Calculated properties

Formula; Space group; System; Method; Quadrupole coupling eQVzz/h of ⁶⁹Ga [MHz]; Net spin on the atom (in its Voronoi cell) [electrons]
wurtzite gallium nitride; P6_3mc, No. 186; nearest-neighbor Cd_Ga–Sn_Ga pair, charge +1, spin 1/2, about Cs symmetry, nucleus: Ga with 4 N at 1.93 to 1.95 Å, 1.95 Å from the atom with the most spin, mean of 2 alike; PBEsol on HSE06 geometries; 10.3; -0.001
monoclinic gallium oxide; -; nearest-neighbor Al_Ga–Li_Ga pair, charge 0, spin 1, on the Ga site with 4 O at a mean 1.84 Å and the Ga site with 6 O at a mean 2.00 Å, about C1 symmetry, nucleus: Ga with 4 O at 1.81 to 1.90 Å, 4.69 Å from the atom with the most spin; PBEsol on HSE06 geometries; -19.7; -0.004
sapphire (alumina); -; nearest-neighbor Ga_Al–N_O pair, charge +2, spin 1/2, about C1 symmetry, nucleus: Ga with 5 O at 1.82 to 2.13 Å, part of the defect, 2.64 Å from the atom with the most spin; PBEsol on HSE06 geometries; 30.0; 0.006